Ti$_2$TaWAl$_8$ (space group Imm2, No. 44), -0.75% uniaxial strain along [100] / DFT-PBEsol / calculated band gap 0.0 eV
gallium(II) selenide, 2D sheet / HSE06@PBE / calculated band gap 2.6 eV
Na2TaNbO6 (space group Fm-3m) / HSE06@PBE / calculated band gap 3.8 eV
silicon carbide (space group P3m1, No. 156), +2.4% biaxial strain in the (10-10) plane / DFT-PBEsol / calculated band gap 1.3 eV; vs measured: unstrained SiC (2H): band gap = 3.33 eV (low temperature)